In<sub>2</sub>Cu<sub>9</sub>Ge (space group I4/mmm), ordering with I4/mmm symmetry, 67% of pairs unlike; PET-OMat-S (machine-learned potential); G<sub>VRH</sub> 30.76 GPa; Young's modulus (Voigt–Reuss–Hill average) 84.48 GPa; max. Γ phonon freq. (computed cell) 226.4 cm-1; ΔE vs. P4/mmm order 11.28 meV/atom; Hill-averaged Poisson ratio 0.373; isotropic aggregate V<sub>P</sub> 4.168 km/s